## methylated amorphous SiO2 (a model of SiOCH), with 2.8 Si-CH3 and 1.4 OH per nm², H2 adsorbed on a full inhibitor layer of pivalic acid (bound by tBuCOOH + OH* → C5H9O2* + H2O; 0.7 per nm²), 1.45 nm² cell, gas at 10 Pa
transition-state theory on optB88-vdW//r2SCAN+rVV10 results
remark: r2SCAN+rVV10 missed its lab check on layers' densities and losses; one patch of a glass that a learned potential made; the slab may have a lower form
common logarithm of the fraction of sites occupied by the intact molecule at equilibrium at 250 °C, disregarding reactions: -6.2